Calculated properties

Formula, Space group, Case, Functional, Remark, Result
MgMn2Cl6, C2/m, "sheet, 1 layer", PBEsol+DMFT, not the ground state, highest long-lived on-site d-electron moment in the paramagnetic (PM) phase 4.869 μ_B; highest instantaneous on-site magnetic moment of the d electrons 4.882 μ_B
WMo2Al8, C2/m, -, PBEsol+DMFT, -, highest long-lived on-site d-electron moment in the paramagnetic (PM) phase 0.037 μ_B; highest instantaneous on-site magnetic moment of the d electrons 1.687 μ_B; mass enhancement factor 1.055
WMoGe4, -, "(110) film, about 9 Å thick, with Ta for the outermost Mo", PBEsol+DMFT, -, highest long-lived on-site d-electron moment in the paramagnetic (PM) phase 0.111 μ_B; highest instantaneous on-site magnetic moment of the d electrons 1.745 μ_B; mass enhancement factor 1.021
orthorhombic N7NbTi4Zr2, "Immm, orthorhombic", -, PBEsol+DMFT, -, highest long-lived on-site d-electron moment in the paramagnetic (PM) phase 0.106 μ_B; highest instantaneous on-site magnetic moment of the d electrons 1.594 μ_B
tetragonal Ag8Ni, "I4/mmm, tetragonal", -, PBEsol+DMFT, -, highest long-lived on-site d-electron moment in the paramagnetic (PM) phase 0.481 μ_B; highest instantaneous on-site magnetic moment of the d electrons 0.989 μ_B
monoclinic C2CoLa, "Cc, monoclinic", -, PBEsol+DMFT, -, highest long-lived on-site d-electron moment in the paramagnetic (PM) phase 0.128 μ_B; highest instantaneous on-site magnetic moment of the d electrons 1.429 μ_B; mass enhancement factor 1.254
Cr4GeSe8, F-43m, -, PBEsol+DMFT, -, highest long-lived on-site d-electron moment in the paramagnetic (PM) phase 3.180 μ_B; highest instantaneous on-site magnetic moment of the d electrons 3.410 μ_B
tetragonal GeMn2, "I4/mmm, tetragonal", "manganese-site iron (Fe_{Mn}) (12-fold site), 25% Fe doping", PBEsol+DMFT, -, highest long-lived on-site d-electron moment in the paramagnetic (PM) phase 2.317 μ_B; highest instantaneous on-site magnetic moment of the d electrons 2.856 μ_B